When CaVSi4O11 [Pna21] is calculated with r2SCAN+U, the shear modulus is 24 GPa and the E is 60 GPa.
We ran r2SCAN+rVV10 on Sr2ZnAsN [P4/mmm] and found that its shear modulus is 46 GPa and its E is 112 GPa.